Calculations on the etch step *IrO + *O → IrO2(g) (the Ir is an adatom, and takes O from the terrace) on Ir(111) bearing 3.9 terrace O per nm² (1.02 nm² cell) with r²SCAN+rVV10 yield a QTAIM charge of the reacting O atom in the transition state of -0.77 e.
Calculations on the reaction O-H* + Ru(EtCp)2 → O-Ru(EtCp)* + EtCpH (Ru(EtCp)2 = bis(ethylcyclopentadienyl)ruthenium) at a full inhibitor layer of (dimethylamino)trimethylsilane (bound by SiMe3(NMe2) + H* → SiC3H9* + C2H7N; 2.5 per nm²) on OH-terminated amorphous HfO2 (6.7 OH nm⁻²) (1.19 nm² cell) with r²SCAN+rVV10 (remark: an unconfirmed saddle; one patch of a glass that a learned potential made) yield a Bader net atomic charge of the reacting O at the saddle point of -1.29 e, a Bader net atomic charge of the reacting H at the saddle point of 0.10 e, a Bader net atomic charge of the reacting Ru at the saddle point of 0.80 e and a Bader net atomic charge of the reacting C at the saddle point of 0.01 e.
Calculations on the reaction O-H* + Ru(dmpd)2 → O-Ru(dmpd)* + Hdmpd (Ru(dmpd)2 = bis(2,4-dimethylpentadienyl)ruthenium) at a full inhibitor layer of acetic acid (bound by AcOH + OH* → C2H3O2* + H2O; 3.4 per nm²), less one molecule per cell, on OH-terminated amorphous SiO2 (4.1 OH nm⁻²) (1.45 nm² cell) with r²SCAN+rVV10 (remark: a spectator ligand has slipped on or left its metal; an unconfirmed saddle; one patch of a glass that a learned potential made; the slab has a lower form) yield a Bader net atomic charge of the reacting O at the saddle point of -1.49 e, a Bader net atomic charge of the reacting H at the saddle point of 0.40 e, a Bader net atomic charge of the reacting Ru at the saddle point of 0.93 e and a Bader net atomic charge of the reacting C at the saddle point of -0.24 e.
With r²SCAN+rVV10, we obtain for the reaction O-H* + RuCp2 → O-Ru(C5H5)* + CpH (RuCp2 = bis(cyclopentadienyl)ruthenium) on OH-terminated amorphous Ta2O5 (4.7 OH nm⁻²) (1.27 nm² cell) (remark: one patch of a glass that a learned potential made; the slab has a lower form) a Bader net atomic charge of the reacting O at the saddle point of -1.24 e, a Bader net atomic charge of the reacting H at the saddle point of 0.11 e and a Bader net atomic charge of the reacting Ru at the saddle point of 0.79 e.
Calculations on the reaction O-H* + TiCl4 → O-TiCl3* + HCl on Cu2O(100) slab with 5.6 bridge-bonded OH per nm² (native Cu oxide model) (1.43 nm² cell) with r²SCAN+rVV10 yield a Bader net atomic charge of the reacting O at the saddle point of -1.21 e, a Bader net atomic charge of the reacting H at the saddle point of 0.58 e, a Bader net atomic charge of the reacting Ti at the saddle point of 2.05 e and a Bader net atomic charge of the reacting Cl at the saddle point of -0.70 e.
With r²SCAN+rVV10, we obtain for the reaction Mo(CO)6 → Mo(CO)5* + CO at a full inhibitor layer of methanesulfonic acid (bound by MeSO3H + OH* → CH3SO3* + H2O; 3.6 per nm²) on amorphous Al2O3 with 7.2 OH per nm² (1.11 nm² cell) (remark: an unconfirmed saddle; one patch of a glass that a learned potential made; the slab has a lower form) a Bader net atomic charge of the reacting O at the saddle point of -1.45 e, a Bader net atomic charge of the reacting Mo at the saddle point of 1.44 e and a Bader net atomic charge of the reacting C at the saddle point of 1.15 e.
With r²SCAN+rVV10, we obtain for the reaction O-H* + Hf(MeCp)2Me(OMe) → O-Hf(MeCp)2(OMe)* + CH4 (Hf(MeCp)2Me(OMe) = methoxo(methyl)bis(methylcyclopentadienyl)hafnium) on hydroxylated ZrO2(-111) in the monoclinic phase, with 4.5 bridging OH/nm² (1.33 nm² cell) (remark: other bonds change too) a Bader net atomic charge of the reacting O at the saddle point of -1.28 e, a Bader net atomic charge of the reacting H at the saddle point of 0.48 e, a Bader net atomic charge of the reacting Hf at the saddle point of 2.37 e and a Bader net atomic charge of the reacting C at the saddle point of -0.42 e.
With r²SCAN+rVV10, we obtain for the reaction O-H* + SiMe3(NMe2) → O-SiMe3* + HNMe2 (first ligand exchange) on GaAs(110) surface with every top-layer Ga capped by one OH and every top-layer As capped by one H (1.35 nm² cell) a Bader net atomic charge on the reacting O atom, transition state of -1.28 e, a Bader net atomic charge on the reacting H atom, transition state of 0.52 e, a Bader net atomic charge on the reacting Si atom, transition state of 2.97 e and a Bader net atomic charge on the reacting N atom, transition state of -1.38 e.
With r²SCAN+rVV10, we obtain for the reaction Ru(tmm)(CO)3 → Ru(tmm)(CO)2* + CO (Ru(tmm)(CO)3 = tricarbonyl(trimethylenemethane)ruthenium) on OH-terminated amorphous TiO2 (4.1 OH nm⁻²) (1.46 nm² cell) (remark: one patch of a glass that a learned potential made) a Bader net atomic charge of the reacting O at the saddle point of -1.17 e, a Bader net atomic charge of the reacting Ru at the saddle point of 0.86 e and a Bader net atomic charge of the reacting C at the saddle point of 1.12 e.
With r²SCAN+rVV10, we obtain for the reaction SiMe3(NMe2) → SiMe3* + NMe2* (SiMe3(NMe2) = (dimethylamino)trimethylsilane) on OH-terminated amorphous InGaZnO4 (6.9 OH nm⁻²) (1.16 nm² cell) (remark: one patch of a glass that a learned potential made; the slab has a lower form) a Bader net atomic charge of the reacting O at the saddle point of -1.37 e, a Bader net atomic charge of the reacting Ga at the saddle point of 1.93 e, a Bader net atomic charge of the reacting Si at the saddle point of 2.97 e and a Bader net atomic charge of the reacting N at the saddle point of -1.39 e.